DFT results

Crystal & Space group & Method & Result \\
\hline
TiPd8Sn2 intermetallic & C2/m & r²SCAN & mean Bader effective charge Q_B of Ti 1.59 e; mean Bader effective charge Q_B of Pd -0.40 e; mean Bader effective charge Q_B of Sn 0.79 e \\
TaNbNi4Ir2 & Amm2 & r²SCAN & mean Bader effective charge Q_B of Ta 1.53 e; mean Bader effective charge Q_B of Nb 1.47 e; mean Bader effective charge Q_B of Ni -0.25 e; mean Bader effective charge Q_B of Ir -1.00 e \\